Calculated properties

diamond cubic Si (Fd-3m), Al on Si's site next to Ga on Si's site, net spin 1 μB at charge -1 and 0 μB at charge -2 / DD-r2SCAN (remark: the pair isn't bound at some charges; such values missed their lab check) / emission FWHM at 0 K for hole capture in charge state -2: 0.16 eV